DFT results

When rhombohedral MnZrO3 in R-3 is calculated with DFT-PBEsol (remark: doubtful), the CBM effective mass is 2.34 mₑ.